Calculations on a vacant O site complexed with an Y-for-Hf substitution (VO–YHf) in ordered Hf0.5Zr0.5O2 (Pc, #7) (an ordered alloy, in its lowest form at each charge) with HSE06 (remark: the supercell may bias an open shell's anisotropy; not checked against measurements) yield a slope of the formation energy with tensile biaxial strain in the (001) plane (charge 0) of -57 meV/% and a slope of the formation energy with tensile strain under uniaxial stress along [100] (charge 0) of -16 meV/%. Calculations on the fcc Al Σ3(112)[1-10] symmetric tilt GB with F solute (substituting for Al, 5.12 solute atoms per nm²) with r²SCAN (remark: the solute changed the boundary's structure) yield a shortest F-Al distance of 1.83 Å and an expansion normal to the boundary, relative to the clean one of -0.31 Å. Calculations on MeOH adsorbed on fluorinated wurtzite ZnO(0001), with 5.6 bridging F per nm² (coverage 0.92 per nm², intact) with r2SCAN+rVV10 (remark: the slab has an unscreened polarization field; a bond of the surface opens) yield a deformation energy of the surface of 0.75 eV, a deformation energy of the adsorbate of 0.10 eV, an interaction energy of the deformed adsorbate and surface of -2.11 eV, a nonlocal dispersion term of the adsorption energy of -0.18 eV, a zero-point energy change on adsorption of 0.05 eV and a highest harmonic wavenumber of the adsorbate of 3112 cm-1. Calculations on an O atom (bonded to 3 Ga; 3.21 Å from the defect) at interstitial H (charge +1; as a hydroxyl; nearest metals Ga at 2.4 Å, Ga at 2.7 Å, Ga at 3.1 Å, Ga at 3.3 Å and Ga at 3.3 Å) in am-Ga2O3 with r²SCAN (remark: such values missed their lab check; a learned potential made the glass) yield a quadrupole coupling C_Q of ¹⁷O of 6.79 MHz and a field-gradient asymmetry η of 0.24.